{"compound": "NaLi2Te3 (sodium lithium telluride)", "space_group": "P-62m", "method": "r2SCAN+D4", "density of states within about 0.4 eV of the Fermi energy [states/eV per atom]": 0.324}